First-principles data

DFT-r2SCAN run on Hg2SeS in Pna21 finished: computed electronic band gap = 0.0 eV
DFT-r2SCAN run on CdI2-type SnSe2, temperature: 300, carriers: holes, doping: 20 finished: mobility with 10²⁰ holes per cm³ at 300 K by AMSET = 20 cm²/(V s), conductivity with 10²⁰ holes per cm³ at 300 K by AMSET = 316 S/cm, AMSET best-axis power factor S²σ at optimal hole doping at 300 K = 26.4 μW/(cm K²), p-type power factor anisotropy at 300 K (AMSET, best-axis peak over worst-axis value at the same doping) = 3.1, ZT_max (p-type, T = 300 K, κph assumed) = 0.35
DFT-PBEsol run on Al1 Be2 Ir1 in Fm-3m finished: compression modulus = 187 GPa
DFT-HSE06 run on Li2 S3 Si1 in Cmc21 finished: computed electronic band gap = 4.1 eV
r²SCAN+rVV10 run on N2 Sn1 Zn1 in Pmc21 finished: G = 70 GPa, Young's modulus E = 182 GPa
DFT-HSE06 run on NaGaSi3As2 in R3m finished: computed electronic band gap = 0.2 eV
r²SCANh run on columbite TiO2 finished: static dielectric constant κ = 62; vs measured: TiO2 (rutile, P42/mnm): static permittivity 85 (ceramic)
DFT-r2SCAN run on LaSiBO5 stillwellite in P31 finished: G = 68 GPa, Young's modulus E = 178 GPa
DFT-r2SCAN run on Zr2O in Pnnm, (031) surface finished: vacuum work function = 3.0 eV
r²SCAN+rVV10 run on Ag1 Cd1 Hg2 Li1 Te4 in P-42m finished: total magnetic moment per atom = 0.0 Bohr magnetons per atom
DFT-r2SCAN run on Mg3Bi2 in Ia-3, (321) surface (remark: perhaps lowered by a distortion) finished: surface energy per unit area = 0.5 J m⁻²
r²SCAN+rVV10 run on Bi4 In2 La1 Y1 in Pm finished: enthalpy of formation = -0.6 eV per atom
DFT-r2SCAN run on As1 K2 Li1 O4 in P21/c, temperature: 300 finished: c-axis phonon thermal conductivity κph at T = 300 K (Boltzmann transport equation, r²SCAN meta-GGA) = 0.72 W m-1 K-1
Boltzmann equation in r²SCAN, with Ga's mass set to 27 run on Al1 Be1 Ga1 O4 in Pnma, temperature: 300, mass of: Ga, mass: 27.0 finished: Tr(κph)/3 at T = 300 K from the phonon Boltzmann equation at the r2SCAN level, with one atomic species assigned a different mass = 23.05 W m-1 K-1, largest principal value of the r2SCAN BTE lattice thermal conductivity tensor at 300 K with the mass of one element artificially altered = 28.07 W m-1 K-1, lowest directional κL at 300 K (r2SCAN, phonon BTE, mass of one element altered) = 14.63 W m-1 K-1, lattice thermal conductivity anisotropy κ_max/κ_min at 300 K with one element's mass changed (BTE, r2SCAN) = 1.92, r2SCAN BTE isotope-pure κph at T = 300 K, averaged over directions, with one element assigned a different mass = 23.25 W m-1 K-1, r²SCAN BTE mode-averaged phonon linewidth normalized by frequency at 300 K with mass substitution on one element = 0.74 %
DFT-HSE06 run on Au1 Na1 S1 in Ccc2, temperature: 300 finished: component of the lattice thermal conductivity tensor along c at 300 K (DFT-HSE06, BTE) = 0.84 W m-1 K-1
HSE06, on the structure from r²SCAN run on La2 O11 Ti4 in P21 finished: HSE06 electronic dielectric constant = 5.51
DFT-r2SCAN run on Ba1 K1 Nb1 O6 Ti1 in R3m finished: total magnetic moment per atom = 0.0 Bohr magnetons per atom
DFT-r2SCAN run on C1 Hf3 Mg1 N3 in Pm-3m finished: smallest eigenvalue of the plasma frequency tensor = 4.88 eV, plasma frequency anisotropy ωp,mid/ωp,max along the principal axes = 1, flat-surface solar absorptance = 56 %, T_vis (daylight, 10 nm thick film) = 75 %, plasmonic figure of merit −ε′/ε″ at 633 nm = 0.00, reflectance at 633 nm = 19 %
DFT-HSE06 run on Hf1 N4 Sr4 in P-1 finished: computed Eg (direct) = 1.88 eV
DFT-HSE06 run on Mg3 O6 Te1 in R-3 finished: computed Eg (direct) = 5.34 eV
DFT-r2SCAN run on Ge2 In1 Te4 in R-3m finished: vF (rms) = 6.49 10⁵ m/s, plasma frequency ωp along a = 3.70 eV, intraband plasma frequency for b-axis polarisation = 3.70 eV, intraband plasma frequency for c-axis polarisation = 3.19 eV
Boltzmann equation in r²SCAN+rVV10 run on ordered SrThAs1.5P0.5 in R-3m, temperature: 300, grain: 50 finished: orientation-averaged phonon thermal conductivity at 300 K from r²SCAN Boltzmann transport calculations = 5.45 W m-1 K-1, lowest principal lattice thermal conductivity at 300 K from the phonon Boltzmann equation with r2SCAN force constants = 5.22 W m-1 K-1, max/min LTC anisotropy at 300 K (DFT-r2SCAN + BTE) = 1.14, average phonon linewidth-to-frequency ratio at 300 K from the Boltzmann transport equation with r2SCAN = 0.78 %, relative coherence contribution to the lattice thermal conductivity at 300 K (BTE, r2SCAN) = 2.44 %, average κ_lat (r2SCAN+vdW, 300 K, grain size 50 nm) = 2.5 W m-1 K-1
r²SCAN+rVV10 run on Al5 Nb3 O12 in Cmcm finished: computed Kane energy at the minimum direct band gap = 0.12 eV
DFT-r2SCAN run on Nb8V in I4/mmm finished: enthalpy of formation = 0.0 eV per atom